DFT results

We ran r2SCAN+rVV10 on the (001) facet of tetragonal CuAl3P2Se2 (space group P-4m2) (remark: may be polar) and found that its surface energy is 1.36 J/m2.
We ran r2SCAN+rVV10 on the (010) surface of NOF3 (space group Pnma) and found that its surface energy is 0.01 J/m2.
When the (001) facet of monoclinic magnesium potassium phosphate (space group P21) is calculated with r²SCAN, the surface energy is 0.46 J/m2.
When the (101) facet of tetragonal Si3As4 (space group I-42m) is calculated with r2SCAN+rVV10, the surface energy is 1.00 J/m2.
When the (210) facet of cubic CsBaYWO6 (space group F-43m) is calculated with r²SCAN, the surface energy is 1.04 J/m2.
When the (211) surface of In3Br4 (space group Pm-3m) is calculated with r2SCAN+rVV10 (remark: perhaps lowered by a distortion), the surface energy is 0.07 J/m2.
When the (116) facet of cadmium germanium diphosphide chalcopyrite is calculated with r²SCAN, the surface energy is 0.78 J/m2.
When the (102) facet of orthorhombic Na2Cd3SnO6 (space group Fddd) is calculated with r²SCAN, the surface energy is 0.90 J/m2.
We ran r2SCAN+rVV10 on the (021) facet of orthorhombic Cd5P2I4 (space group C222) and found that its surface energy is 0.37 J/m2.
When the (10-12) surface of HgGe5Si2SbAs (space group P3m1) is calculated with r²SCAN (remark: perhaps lowered by a distortion), the surface energy is 0.73 J/m2.
When the (01-15) surface of Po2Te3 (space group R-3m) is calculated with r2SCAN+rVV10, the surface energy is 0.29 J/m2.
We ran r²SCAN on the (100) facet of cubic ScCo4Cd (space group F-43m) and found that its surface energy is 2.05 J/m2.
We ran PBEsol on the (102) surface of NbV3O (space group P4/mmm) (remark: perhaps lowered by a distortion) and found that its surface energy is 2.71 J/m2.
We ran r²SCAN on the (001) facet of tetragonal Pd5Ag3Au4 (space group P-4m2) and found that its surface energy is 1.34 J/m2.
When the (10-17) facet of rhombohedral AgZn3 (space group R-3m) is calculated with r²SCAN, the surface energy is 0.78 J/m2.
We ran r²SCAN on the (010) surface of TaPdPt2 (space group Pmmn) and found that its surface energy is 2.00 J/m2.
When the (111) facet of tetragonal Hf2ReB2 (space group P4/mbm) is calculated with r²SCAN, the surface energy is 3.37 J/m2.
When the (10-14) facet of trigonal Ni2Al2Ge2O9 (space group P-3c1) is calculated with r2SCAN+U, the surface energy is 1.65 J/m2.
We ran r²SCAN on the (110) facet of tetragonal vanadium(IV) oxide (space group P42nm) and found that its surface energy is 0.39 J/m2.
We ran r²SCAN on the (110) facet of cubic Nd3Au3As4 (space group I-43d) (terminated at a different atomic plane) (remark: may be polar) and found that its surface energy is 0.90 J/m2.
We ran r2SCAN+rVV10 on the (111) facet of monoclinic Bi2O5 (space group C2/c) and found that its surface energy is 0.67 J/m2.
We ran r²SCAN on the (110) facet of orthorhombic CaMg2WN4 (space group Pmn21) and found that its surface energy is 1.12 J/m2.
We ran r²SCAN on the (100) facet of orthorhombic Ca2CrRe2O12 (space group Pba2) (spin-paired calculation) and found that its surface energy is 0.38 J/m2.
We ran r²SCAN on the (001) surface of SrTi3O7 (space group P21/m) and found that its surface energy is 1.04 J/m2.